DFT results

Sn9Si7 (Cm), +2.4% biaxial strain in the (001) plane | GGA-PBEsol | V/N: 28 Å^3/atom